Computed values

Calculations on HfNiGe2 (hafnium nickel germanide) (No. 31) (+3% biaxial strain parallel to (100)) with r2SCAN yield a longest Ge bond length in the first coordination shell of 3.229 angstrom and a strain perpendicular to the (100) plane of -1.984 %.
Calculations on Al3Sc2SiGe (No. 2) (+3% biaxial strain parallel to (001)) with r2SCAN yield a longest Ge bond length in the first coordination shell of 2.986 angstrom and a strain perpendicular to the (001) plane of -1.423 %.
With r2SCAN, we obtain for Ba3Sr3Pb2SbGe3 (C2) (-1% biaxial strain in the (010) plane) a longest Ge bond length in the first coordination shell of 2.888 angstrom and a strain perpendicular to the (010) plane of 0.650 %.
With r²SCAN+rVV10, we obtain for Ge2Si3C7 (No. 38) (external pressure of 1 GPa) (remark: doubtful: the result may have an error that comes from the set-up or the analysis) a longest Ge bond length in the first coordination shell of 1.855 angstrom.
With HSE06, we obtain for PdGeS (No. 29) a longest Ge bond length in the first coordination shell of 2.473 angstrom.
With r2SCAN, we obtain for Ni4Zr3Si3Ge (No. 44) a longest Ge bond length in the first coordination shell of 2.832 angstrom.
With r2SCAN, we obtain for SnGe11 (tin germanide) (No. 21) (-1% biaxial strain parallel to (010)) a longest Ge bond length in the first coordination shell of 2.589 angstrom and a strain perpendicular to the (010) plane of 0.676 %.
With r2SCAN, we obtain for ZrAl4GeS10 (No. 38) (+1% biaxial strain parallel to (100)) a longest Ge bond length in the first coordination shell of 2.543 angstrom and a strain perpendicular to the (100) plane of -0.761 %.
With r2SCAN, we obtain for La3Ru2Ge3 (C2/m) (-1% biaxial strain in the (010) plane) a longest Ge bond length in the first coordination shell of 3.698 angstrom and a strain perpendicular to the (010) plane of 0.412 %.
With r²SCAN+rVV10, we obtain for PbGe2Cl6 (No. 12) (uniaxially strained by -2% along [100]) a longest Ge bond length in the first coordination shell of 2.367 angstrom.
Calculations on GeSiC (No. 46) (external pressure of 3 GPa) with r2SCAN yield a longest Ge bond length in the first coordination shell of 2.134 angstrom and a ΔV/V of -2.720 %.
With r2SCAN, we obtain for Ba3Ge2Si2 (No. 71) (+2.25% biaxial strain parallel to (001)) a longest Ge bond length in the first coordination shell of 2.524 angstrom and a strain perpendicular to the (001) plane of -1.030 %.
Calculations on Nb2Sn3Ge (Fdd2) (+1.2% uniaxial strain along [001]) with r2SCAN yield a longest Ge bond length in the first coordination shell of 2.875 angstrom and a mean transverse normal strain of -0.410 %.
Calculations on Ge2Si7C (Imm2) with r2SCAN yield a longest Ge bond length in the first coordination shell of 2.358 angstrom.
With r2SCAN, we obtain for Pb3Ge5Se2Te6 (Cm) (-1% uniaxial strain along [100]) a longest Ge bond length in the first coordination shell of 3.442 angstrom.
Calculations on Ni2Ge3Si (No. 39) (external pressure of 1.5 GPa) with r2SCAN yield a longest Ge bond length in the first coordination shell of 3.114 angstrom and a ΔV/V of -1.123 %.
Calculations on Hf3GeO (No. 63) with r2SCAN yield a longest Ge bond length in the first coordination shell of 2.807 angstrom.
With r2SCAN, we obtain for PtNiGe2 (platinum nickel germanide) (No. 6) (-1.2% biaxial strain parallel to (100)) a longest Ge bond length in the first coordination shell of 2.936 angstrom and a strain perpendicular to the (100) plane of 1.373 %.
With r2SCAN, we obtain for Sn2Si4C5Ge (No. 25) (external pressure of 15 GPa) a longest Ge bond length in the first coordination shell of 2.397 angstrom and a ΔV/V of -8.255 %.
Calculations on Pt5NiGe3 (Amm2) (at 3 GPa) with r2SCAN yield a longest Ge bond length in the first coordination shell of 2.954 angstrom and a ΔV/V of -1.543 %.
Calculations on SnGeSeTe (Pm) (+3% biaxial strain in the (001) plane) with r²SCAN+rVV10 yield a longest Ge bond length in the first coordination shell of 2.790 angstrom and a strain perpendicular to the (001) plane of -1.451 %.
With r2SCAN, we obtain for NbGe (Immm) (-0.75% uniaxial strain along [100]) a longest Ge bond length in the first coordination shell of 2.724 angstrom and a mean transverse normal strain of 0.150 %.
With r2SCAN, we obtain for LaNi2Ge (Cmcm) a longest Ge bond length in the first coordination shell of 2.463 angstrom.
With PBEsol, we obtain for PdCo2PtGe2 (palladium cobalt platinum germanide) (No. 38) a longest Ge bond length in the first coordination shell of 2.936 angstrom.
With r2SCAN, we obtain for Ge5Si4C (No. 44) (external pressure of 10 GPa) a longest Ge bond length in the first coordination shell of 2.337 angstrom and a ΔV/V of -8.418 %.
With PBEsol, we obtain for CGeSi3 (No. 12) (external pressure of 16 GPa) a longest Ge bond length in the first coordination shell of 1.969 angstrom and a ΔV/V of -14.41 %.
Calculations on Ag6Ge2O7 (No. 4) (uniaxially strained by +1% along [001]) with HSE06 yield a longest Ge bond length in the first coordination shell of 1.796 angstrom and a mean transverse normal strain of -0.399 %.
Calculations on Si5Ge4Sn (No. 44) (external pressure of 4 GPa) with HSE06 yield a longest Ge bond length in the first coordination shell of 2.542 angstrom and a ΔV/V of -4.407 %.
With r2SCAN, we obtain for Cs3AuGe4 (Pmmn) (-1% uniaxial strain along [010]) a longest Ge bond length in the first coordination shell of 2.737 angstrom and a mean transverse normal strain of 0.207 %.
Calculations on GeSi6C (Amm2) (-1.5% uniaxial strain along [001]) with r2SCAN yield a longest Ge bond length in the first coordination shell of 2.367 angstrom and a mean transverse normal strain of 0.415 %.
With r2SCAN, we obtain for NiGe2 (nickel germanide) (No. 64) (+2% biaxial strain parallel to (010)) a longest Ge bond length in the first coordination shell of 3.113 angstrom and a strain perpendicular to the (010) plane of -1.315 %.
Calculations on PbGe2Si5 (No. 25) (external pressure of 6 GPa) with r2SCAN yield a longest Ge bond length in the first coordination shell of 2.372 angstrom and a ΔV/V of -6.536 %.